r2SCAN+rVV10 predicts that the etch step (*Ge)SiH2(OH) → *GeH + SiH(OH)(g) (SiH(OH) leaving) on (111)-oriented germanium in which every top surface atom carries one H atom (supercell cross-section 1.25 nm²) (remark: this method missed its lab check on barriers; the products lie above the transition state; the saddle covers only part of the step) has an activation barrier of 2.07 eV and an overall barrier (largest rise from any state to a later one, desorption included) of 2.55 eV. rev-vdW-DF2//r2SCAN+rVV10 gives the etch step *Al + *OH + HF(g) → *Al-F + H2O(g) (HF turning OH into H2O; once the site has reacted with 1 HF) on clean α-Al2O3(1-102) surface (supercell cross-section 1.22 nm²) (remark: not checked against measurements; a lower path may exist) an activation barrier (from the adsorbed state) of 1.00 eV, a transition-state energy (relative to the separated reactants) of -0.33 eV and a reverse barrier (from the adsorbed products) of 0.25 eV. r2SCAN+rVV10 gives the etch step CH3F(g) → CH3 (on 3 Ni) + F (on 3 Ni) (CH3F breaking its C-F bond) on clean Ni(111) (0.83 nm^2 surface supercell) (remark: not checked against measurements) an activation barrier (from the adsorbed state) of 1.16 eV, a transition-state energy (relative to the separated reactants) of 0.82 eV, a reverse barrier of 2.46 eV and an overall barrier (largest rise from any state to a later one) of 1.16 eV. r2SCAN+rVV10 predicts that the ligand transfer O* + POCl3 → O-POCl2* + Cl*, which hands Cl to a top In atom (originally bonded to 5 O) on bare bixbyite In2O3(111) (1.78 nm² cell) (remark: not checked against measurements; the ligand ends on another atom) has an activation barrier (from the start of the path) of 0.31 eV, a transition-state energy (relative to the separated reactants) of -0.79 eV, a reverse barrier of 2.37 eV and an overall barrier (largest rise from any state to a later one) of 0.31 eV. rev-vdW-DF2//r2SCAN+rVV10 gives the etch step *Ga + *PH2 + HCl(g) → *Ga-Cl + PH3(g) (HCl turning PH2 into PH3; once the site has reacted with 2 HCl) on adsorbate-free GaP(110) (1.25 nm^2 surface supercell) (remark: not checked against measurements; a lower path may exist; the saddle may be that of another motion) an activation barrier (from the adsorbed state) of 0.70 eV, a transition-state energy (relative to the separated reactants) of 0.31 eV and a reverse barrier (from the adsorbed state) of 0.68 eV. rev-vdW-DF2//r2SCAN+rVV10 gives the reaction O-Zr(NMe2)3* + N2H4 → O-Zr(NMe2)2(NHNH2)* + HNMe2 (co-reactant's ligand exchange; following O-H* + Zr(NMe2)4 → O-Zr(NMe2)3* + HNMe2; the grafted Zr is bonded to one O and one OH of the surface) on α-cristobalite SiO2(101) with 4.9 single silanols per nm² (1.63 nm² cell) (remark: r2SCAN+rVV10 missed its lab check on barriers; a barrierless path may exist; the starting surface has a lower form) an activation barrier (from the adsorbed state) of 0.67 eV and a transition-state energy (relative to the separated reactants) of -0.19 eV. r2SCAN on r2SCAN+rVV10 geometries gives the reaction Al-O + H2 → Al-H + H-O of one molecule with one Al-O bond in glassy HfAl2O5 (for cleavage of one 1.8 Å bond selected for a low transition-state energy, where the attacked Al has 4 O neighbors and the departing O has 3 Al neighbors, with angles of 120° and 131° to the bond at that O) (remark: barely checked against measurements; a learned potential made the glass; other bonds change too; probably about 0.2 eV too low, to judge by coupled cluster on molecules; the search is unsure in glasses with a metal) an activation barrier (from the molecule's lowest state beside the bond) of 0.19 eV. rev-vdW-DF2//r2SCAN+rVV10 predicts that the ligand transfer F* + HI → I* + HF, which hands I to a top Al atom (originally bonded to 4 F and 2 O) on AlOF in the amorphous phase (1.39 nm^2 surface supercell) (remark: r2SCAN+rVV10 missed its lab check on barriers; a higher saddle may lie on the way; a lower path may exist; one site of one small amorphous model; the barrier may be largely the molecule's release from another site; the starting site has a lower form) has an activation barrier (from the adsorbed state) of 1.01 eV, a transition-state energy (relative to the separated reactants) of 0.42 eV, a reverse barrier (from the adsorbed products) of 0.00 eV and an overall barrier (largest rise from any state to a later one, desorption included) of 1.10 eV.